Simulation summary

Calculations on an In atom (with a share of the trapped electrons; neighbours O at 2.15, 2.17, 2.19 and 2.44 Å; H at 1.89 Å; nearest metal Ga at 2.66 Å; 1.74 Å from the defect) at an O vacancy holding one H (charge -1; as H on metal; the missing O was bonded to 1 In and 2 Ga; nearest metals Ga at 1.6 Å, In at 1.7 Å, Ga at 2.2 Å, Ga at 3.3 Å and In at 3.4 Å) in amorphous In-Ga oxide (In:Ga = 1:5) with HSE06 ΔSCF on r²SCAN geometries (remark: not checked against measurements; a learned potential made the glass; metals trap two of the electrons, and in HSE06 such forms are almost never as stable as charge +1; includes a lasting rearrangement of the glass; without the cell's charged background, about 0.2 eV higher per unit of positive charge) yield an indium 3d core-level binding energy minus its mean value in the film without defects of -0.59 eV.
With HSE06 ΔSCF, we obtain for an In atom (bonded to 5 O at 2.08 to 2.18 Å; 2.5 Å from the defect's centre; 1.3 Å into the amorphous In2O3 from the interface) at an O vacancy with 2 N in place of 2 O beside it (charge +6; 1.3 Å into the amorphous In2O3 from the interface) in a stack of amorphous HfO2 on amorphous In2O3 (remark: atoms' shifts narrowly missed their lab check; one small model of the interface; includes a wider rearrangement of the stack; an unsure alignment; atoms move off their sites) an In 3d chemical shift from the average binding energy in the bulk-like region of the amorphous In₂O₃ in the absence of the defect of 0.36 eV.
With r²SCAN ΔSCF, we obtain for an In atom (with a share of the trapped electrons; neighbours O at 2.10, 2.13, 2.15 and 2.26 Å; nearest metal In at 2.67 Å; 4.56 Å from the defect) at interstitial H (charge -1; as a hydroxyl; nearest metals In at 2.6 Å, Zn at 2.6 Å, In at 2.6 Å, In at 2.9 Å and Zn at 2.9 Å) in amorphous In-Zn mixed oxide with a molar In-to-Zn ratio of 1:1 (remark: not checked against measurements; a learned potential made the glass; metals trap two of the electrons, and in HSE06 such forms are almost never as stable as charge +1; includes a lasting rearrangement of the glass; without the cell's charged background, about 0.2 eV higher per unit of positive charge) an indium 3d core-level binding energy minus its mean value in the film without defects of -0.31 eV.
Calculations on an In atom (neighbours O at 2.06, 2.10 and 2.10 Å; H at 1.68 Å; nearest metal Ga at 3.39 Å; 1.68 Å from the defect) at interstitial H (charge -1; as H on metal; nearest metals In at 1.7 Å, Ga at 2.7 Å, In at 2.8 Å, Ga at 2.8 Å and Ga at 3.4 Å) in amorphous In-Ga mixed oxide with a molar In-to-Ga ratio of 1:1 with r²SCAN ΔSCF (remark: not checked against measurements; a learned potential made the glass; usually not the lowest form at this charge; without the cell's charged background, about 0.2 eV higher per unit of positive charge) yield an indium 3d core-level binding energy minus its mean value in the film without defects of 0.34 eV.